DFT-r2SCAN run on MoCrSi [Pnma] finished: energy of formation = -0.22 eV per atom
r2SCAN+rVV10 run on Y2TiO3(O2)2 [Immm] finished: energy of formation = -2.82 eV per atom